DFT results

the reactant-complex minimum on the gas-phase potential energy surface for the oxidative addition PtCl2(CO)2 + H2O → PtH(OH)Cl2(CO)2 (multiplicity: singlet) was studied in r²SCAN-D4//ωB97X-D3(BJ) (remark: not checked against measurements), where its H(298 K) − ΣH(free reactants, 298 K) equals -20.1 kJ mol⁻¹. A Cl atom (bonded to Mo, and to Ru of the surface; one of 4 alike) of intact adsorbed MoCl5 on clean RuAl(110) (coverage = 1.00/nm2) was studied in RPBE ΔSCF on r²SCAN+rVV10 geometries (remark: its lab check passed, but had no case like this; at best metastable, as a reacted form is lower), where its BE(Cl 2p3/2) relative to the Fermi edge with single-line experimental calibration equals 198.37 eV. Within rev-vdW-DF2, an ordered monolayer of the alcohol C4H10O (R-OH → RO* + H*, R = butyl, H* on a surface anion) on bare Cu2O(111) (remark: not checked against measurements; a non-stoichiometric surface may be more stable; a small difference, which magnifies errors; at one density or more, not every molecule is bonded to the surface; at one density or more, protons moved, so the layer isn't quite the equation's product; at one density or more, includes a rearrangement of the surface) is found to have a differential reaction energy per molecule from 3.23 to 4.84 molecules/nm² (negative = favorable) of -0.9 eV. Within RPBE//r²SCAN+rVV10, the reaction SiH3CH3(g) → SiH2CH3* + H* (dissociative adsorption) at the two atoms of one dimer (bare Si and bare Si) on clean Si0.25Ge0.75(001)-2×1 (2.51 nm² cell) (remark: r2SCAN+rVV10 missed its lab check on barriers; one random arrangement of the alloy) is found to have a barrier height referenced to the adsorbed state of 0.18 eV, an ETS − E(separated reactants) of 0.35 eV, an energy barrier of the reverse step of 1.90 eV and an overall barrier height, largest energy difference between any state and a later, higher one of 0.35 eV.